Computed values

| compound | system | method | enthalpy of mixing from the two-dimensional end members Ga2SeS and Ga2TeS of the same structure type [meV/atom] |
|---|---|---|---|
| Ga8Te3SeS4 | two-dimensional crystal | WC | 3.383 |